a freestanding (100)-oriented rutile TiO$_2$ (P42/mnm) film 6 cation layers thick (2×2 slab model with a 54 Å² cross section, 3 HCl added to each of its two faces) was studied in LDA on r2SCAN+rVV10 geometries (remark: not checked against measurements; these methods wrongly put other TiO2 phases below rutile), where its total energy referenced to the bulk P42/mnm rutile phase and isolated HCl molecules (T = 0 K) equals -7.4 meV per cation.